We ran HISS on a magnesium substitutional on silicon paired with a silicon monovacancy (Mg_Si–V_Si) in 4H-SiC (Si(k) and Si(k) sites, total magnetization 1 μ_B (q = +1) and 0 μ_B (q = 0)) (remark: the spin is unsure; may be a broken-symmetry spin state; the same atoms are lower as another defect; from an extrapolated curve; such barriers missed their lab check, and real ones can be far lower) and found that its classical barrier to hole trapping by the defect in charge state 0, from configuration-coordinate curves is 0.01 eV.

We ran HISS on a phosphorus substitutional on silicon paired with a phosphorus substitutional on silicon (P_Si–P_Si) in alpha-quartz SiO2 (M_tot = 0 μ_B at q = +2, M_tot = 1 μ_B at q = +1) (remark: one charge is never the lowest (negative U); the pair isn't bound at some charges; one vibration describes it poorly; from an extrapolated curve; such barriers missed their lab check, and real ones can be far lower) and found that its classical barrier to electron trapping by the defect in charge state +2, from configuration-coordinate curves is 0.05 eV, its Marcus barrier for electron capture in charge state +2 is 0.03 eV and its non-radiative hole-capture barrier by Marcus theory, starting from charge state +1 is 0.13 eV.

When a magnesium substitutional on hafnium paired with an oxygen monovacancy (Mg_Hf–V_O) in ordered Hf0.5Zr0.5O2 (space group Pc) (O site, 2 Hf + 1 Zr neighbours at a mean 2.11 Å, net moment 0 μB at charge +2 and 1 μB at charge +1) is calculated with DD-r²SCAN (remark: one charge is never the lowest (negative U); one vibration describes it poorly; the host also self-traps holes; such barriers missed their lab check, and real ones can be far lower), the classical barrier to hole trapping by the defect in charge state +1, from configuration-coordinate curves is 0.57 eV.

We ran HISS on an osmium substitutional on titanium (Os_Ti) in rutile TiO2 (M_tot = 2 μ_B at q = 0, M_tot = 1 μ_B at q = -1) (remark: depends on the cell's size; the host also self-traps holes; such barriers missed their lab check, and real ones can be far lower) and found that its classical barrier to hole trapping by the defect in charge state -1, from configuration-coordinate curves is 2.10 eV and its non-radiative hole-capture barrier by Marcus theory, starting from charge state -1 is 2.25 eV.